Computed values

ωB97M-V//ωB97X-D3(BJ) predicts that gaseous Co(CO)(NO)(NCMe) (name: (acetonitrile)(carbonyl)(nitrosyl)cobalt) (remark: not checked against measurements; spin-contaminated) has a vertical electron detachment energy of the rearranged anion of 2.00 eV. rev-vdW-DF2 gives OC(O)CFO/Ir(100) (remark: this method missed its lab check) a ΔE_form (ref. H2O(g), CH4(g), HF(g), H2(g)) of 3.75 eV. TASK on r2SCAN geometries gives AlSb (F-43m) with a substitutional selenium concentration of 1.1×10²¹ cm⁻³ (6.25% of the antimony sublattice) (periodic array of neutral dopants, at the undoped r2SCAN+rVV10 lattice, no spin-orbit coupling) (remark: not checked against measurements; the mass is rough, as the band is strongly mixed) a relative band velocity at E_F (doped/undoped, with the dopant-array band-folding correction) of 0.93. transition-state theory with Eckart tunneling on ωB97M-V//ωB97X-D3(BJ) predicts that the gas-phase protolysis Ta(OH)Br4 + H2O → Ta(OH)2Br3 + HBr (remark: this method missed its lab check on rates) has a log10(k_∞/cm³ molecule⁻¹ s⁻¹) at 100 °C of -14.2, a log10(k_∞/cm³ molecule⁻¹ s⁻¹) at 200 °C of -14.1, a log10(k_∞/cm³ molecule⁻¹ s⁻¹) at 300 °C of -14.0 and a log10(k_∞/cm³ molecule⁻¹ s⁻¹) at 400 °C of -13.9. ωB97M-V//ωB97X-D3(BJ) predicts that the gas-phase formation of MoH3(O)Cl and AlH2Cl from MoH2(O)Cl2 and AlH3 via ligand exchange (remark: not checked against measurements) has an enthalpy of reaction at 298 K of -80.7 kJ/mol, a Gibbs free energy of the products relative to the reactants at 100 °C and 1 bar of -86.4 kJ/mol, a Gibbs free energy of the products relative to the reactants at 200 °C and 1 bar of -88.0 kJ/mol, a Gibbs free energy of the products relative to the reactants at 300 °C and 1 bar of -89.6 kJ/mol and a Gibbs free energy of the products relative to the reactants at 400 °C and 1 bar of -91.1 kJ/mol. PBEsol on HSE06 geometries predicts that a vanadium atom occupying a Hf lattice site in zircon-type HfSiO4 (charge -2, spin 3/2, about C2v symmetry, nucleus: Si with 4 O at 1.60 to 1.64 Å, 3.73 Å from the atom with the most spin, mean of 2 alike) (remark: the isotropic part lacks core polarization) has an isotropic part of the ²⁹Si hyperfine tensor of -7.42 MHz and an axial spin-dipolar term b of the ²⁹Si A-tensor (A∥ = a_iso + 2b) of -0.48 MHz. transition-state theory on r2SCAN+rVV10 gives the etch step CF4(g) → CF3 (on 1 P) + F (on 1 In) (CF4 breaking its C-F bond) on bare InP(110) surface (1.47 nm² cell) (remark: not checked against measurements) a log10 of the rate of passing over the activation barrier in s⁻¹ per available site, gas reactant at 1 Torr, 25 °C of -33.9, a log10 of the rate of passing over the activation barrier in s⁻¹ per available site, gas reactant at 1 Torr, 250 °C of -18.0, a log10 of the rate of passing over the activation barrier in s⁻¹ per available site, gas reactant at 1 Torr, 600 °C of -9.4, a log10 k_ads→TS (s⁻¹) at 25 °C, adsorbed state as reactant of -27.6, a log10 k_ads→TS (s⁻¹) at 250 °C, adsorbed state as reactant of -10.4 and a log10 k_ads→TS (s⁻¹) at 600 °C, adsorbed state as reactant of -1.2. RPBE//r2SCAN+rVV10 gives the etch reaction LaCl3(s) + 2 PEt3(g) → LaCl3(PEt3)2(g) of LaCl3(s) (P63/m) (remark: only r2SCAN+rVV10 has a lab check's verdict) an overall ΔE per removed atom of 0.05 eV.